DFT results

orthorhombic RuBi2 [#58]
functional: LDA
ΔE_f: 0.10 eV/atom